Computed values

interstitial H in amorphous Ga-Zn oxide (Ga:Zn = 5:1), 174-atom sample no. 6, Fermi level at the conduction band minimum, against ½H2; HSE06 (relaxed in HSE06) (remark: a learned potential made the glass; the activation energy is too high, to judge by measurements); sum of the lowest formation energy and the long-range migration barrier, charge +1 1.14 eV
V_O in amorphous In-Ga-Zn-O (In:Ga:Zn = 3:1:1 at. ratio), N = 168 atoms, sample 5, EF − E_CBM = 0, with respect to ½O2; HISS (remark: a learned potential made the glass; not checked against measurements; corrected for the glass's own relaxation); sum of the lowest formation energy and the long-range migration barrier, charge +2 4.18 eV
V_O in amorphous In-Ga-Zn-O (In:Ga:Zn = 2:3:1 at. ratio), N = 174 atoms, sample 4, EF − E_CBM = 0, with respect to ½O2; HSE06 hybrid DFT (remark: a learned potential made the glass; not checked against measurements; corrected for the glass's own relaxation); sum of the lowest formation energy and the long-range migration barrier, charge +2 3.58 eV
hydrogen interstitial in low-density a-InGaZnO4 with a density of 5.53 g cm⁻³, N = 168 atoms, sample 7, EF − E_CBM = 0, with respect to ½H2; DD-PBE0 (remark: a learned potential made the glass; the activation energy is too high, to judge by measurements); sum of the lowest formation energy and the long-range migration barrier, charge +1 0.75 eV
an O vacancy in amorphous In-Zn oxide (In:Zn = 1:1), 162-atom sample no. 1, Fermi level at the conduction band minimum, against ½O2; r2SCAN meta-GGA (remark: a learned potential made the glass; not checked against measurements; corrected for the glass's own relaxation); sum of the lowest formation energy and the long-range migration barrier, charge +2 2.60 eV
O vacancy in amorphous In–Ga–O with a cation ratio In:Ga of 1:2, averaged across samples, EF at the CBM, relative to half the O2 energy; HSE06 hybrid DFT (remark: a learned potential made the glass; not checked against measurements); sum of the lowest formation energy and the long-range migration barrier, charge +2 3.87 eV
interstitial H in amorphous In-Ga-Zn oxide (In:Ga:Zn = 5:1:3), 168-atom sample no. 2, Fermi level at the conduction band minimum, against ½H2; HSE06 hybrid DFT (remark: a learned potential made the glass; the activation energy is too high, to judge by measurements); sum of the lowest formation energy and the long-range migration barrier, charge +1 0.04 eV
H_i defect in amorphous In-Ga-Zn oxide, cation ratio In:Ga:Zn = 2:1:1, averaged across samples, EF at the CBM, relative to half the H2 energy; r2SCAN meta-GGA (remark: a learned potential made the glass; the activation energy is too high, to judge by measurements); sum of the lowest formation energy and the long-range migration barrier, charge +1 -0.07 eV
V_O in amorphous In-Ga-Zn-O (In:Ga:Zn = 1:1:2 at. ratio), N = 162 atoms, sample 2, EF − E_CBM = 0, with respect to ½O2; HSE06 (relaxed in HSE06) (remark: a learned potential made the glass; not checked against measurements); sum of the lowest formation energy and the long-range migration barrier, charge +2 3.66 eV
V_O in amorphous In-Ga-Zn-O (In:Ga:Zn = 4:2:3 at. ratio), N = 168 atoms, sample 4, EF − E_CBM = 0, with respect to ½O2; HSE06 hybrid DFT (remark: a learned potential made the glass; not checked against measurements); sum of the lowest formation energy and the long-range migration barrier, charge +2 3.20 eV
an O vacancy in amorphous In-Ga-Zn oxide (In:Ga:Zn = 1:4:1), 174-atom sample no. 6, Fermi level at the conduction band minimum, against ½O2; HISS (remark: a learned potential made the glass; not checked against measurements; the highest saddle's energy is only estimated); sum of the lowest formation energy and the long-range migration barrier, charge +2 6.25 eV
H_i defect in amorphous In-Ga-Zn oxide, cation ratio In:Ga:Zn = 3:1:2, N = 168 atoms, sample 7, EF − E_CBM = 0, with respect to ½H2; DD-PBE0 (remark: a learned potential made the glass; the activation energy is too high, to judge by measurements); sum of the lowest formation energy and the long-range migration barrier, charge +1 0.47 eV
V_O in amorphous In-Ga-Zn-O (In:Ga:Zn = 4:1:1 at. ratio), averaged across samples, EF at the CBM, relative to half the O2 energy; r2SCAN meta-GGA (remark: a learned potential made the glass; not checked against measurements); sum of the lowest formation energy and the long-range migration barrier, charge +2 2.72 eV
H_i defect in amorphous In-Ga-Zn oxide, cation ratio In:Ga:Zn = 3:2:1, N = 174 atoms, sample 8, EF − E_CBM = 0, with respect to ½H2; DD-PBE0 (remark: a learned potential made the glass; the activation energy is too high, to judge by measurements); sum of the lowest formation energy and the long-range migration barrier, charge +1 0.51 eV
interstitial H in amorphous Ga-Zn oxide (Ga:Zn = 1:5), 150-atom sample no. 7, Fermi level at the conduction band minimum, against ½H2; HSE06 (relaxed in HSE06) (remark: a learned potential made the glass; the activation energy is too high, to judge by measurements); sum of the lowest formation energy and the long-range migration barrier, charge +1 0.44 eV
H interstitial in amorphous In2O3, N = 180 atoms, sample 3, EF − E_CBM = 0, with respect to ½H2; DD-PBE0 (remark: a learned potential made the glass; the activation energy is too high, to judge by measurements); sum of the lowest formation energy and the long-range migration barrier, charge +1 -0.06 eV
O vacancy in amorphous In–Ga–O with a cation ratio In:Ga of 2:1, N = 180 atoms, sample 3, EF − E_CBM = 0, with respect to ½O2; r2SCAN meta-GGA (remark: a learned potential made the glass; not checked against measurements); sum of the lowest formation energy and the long-range migration barrier, charge +2 2.27 eV
O vacancy in amorphous In–Ga–O with a cation ratio In:Ga of 1:1, N = 180 atoms, sample 8, EF − E_CBM = 0, with respect to ½O2; HSE06 (relaxed in HSE06) (remark: a learned potential made the glass; not checked against measurements); sum of the lowest formation energy and the long-range migration barrier, charge +2 3.70 eV
a-In-Zn-O (In:Zn = 1:5) containing an H_i defect, N = 150 atoms, sample 4, EF − E_CBM = 0, with respect to ½H2; r2SCAN meta-GGA (remark: a learned potential made the glass; the activation energy is too high, to judge by measurements); sum of the lowest formation energy and the long-range migration barrier, charge +1 -0.20 eV
V_O in amorphous In-Ga-Zn-O (In:Ga:Zn = 1:2:1 at. ratio), N = 171 atoms, sample 7, EF − E_CBM = 0, with respect to ½O2; DD-PBE0 (remark: a learned potential made the glass; not checked against measurements); sum of the lowest formation energy and the long-range migration barrier, charge +2 5.00 eV
an O vacancy in amorphous In-Zn oxide (In:Zn = 1:2), 156-atom sample no. 7, Fermi level at the conduction band minimum, against ½O2; HSE06 (relaxed in HSE06) (remark: a learned potential made the glass; not checked against measurements); sum of the lowest formation energy and the long-range migration barrier, charge +2 2.63 eV
interstitial H in amorphous Ga-Zn oxide (Ga:Zn = 1:1), 162-atom sample no. 5, Fermi level at the conduction band minimum, against ½H2; HSE06 hybrid DFT (remark: a learned potential made the glass; the activation energy is too high, to judge by measurements); sum of the lowest formation energy and the long-range migration barrier, charge +1 0.89 eV
V_O in amorphous In-Ga-Zn-O (In:Ga:Zn = 5:1:6 at. ratio), N = 162 atoms, sample 7, EF − E_CBM = 0, with respect to ½O2; HISS (remark: a learned potential made the glass; not checked against measurements; the highest saddle's energy is only estimated; corrected for the glass's own relaxation); sum of the lowest formation energy and the long-range migration barrier, charge +2 3.54 eV
interstitial H in amorphous Ga-Zn oxide (Ga:Zn = 1:2), 156-atom sample no. 6, Fermi level at the conduction band minimum, against ½H2; r2SCAN meta-GGA (remark: a learned potential made the glass; the activation energy is too high, to judge by measurements; a lower path may be missing); sum of the lowest formation energy and the long-range migration barrier, charge +1 0.53 eV